Calculated properties

When an In atom (bonded to 4 O; to 5 O without the defect; 2.43 Å from the defect) at an O vacancy (charge +2; the missing O was bonded to 3 In; nearest metals In at 2.4 Å, In at 2.6 Å, In at 2.9 Å, Zn at 3.1 Å and In at 4.0 Å) in low-density a-InGaZnO$_{4}$ (ρ = 4.75 g/cm³) is calculated with DFT (r2SCAN) (remark: not checked against measurements; a learned potential made the glass; without the cell's charged background, about 0.2 eV higher per unit of positive charge; with the core hole its sign may differ), the In 1s binding energy shift in the initial-state approximation, relative to the In mean in the pristine film is 0.57 eV and the In 1s binding energy shift without final-state effects, relative to the same atom in the absence of the defect is 0.83 eV.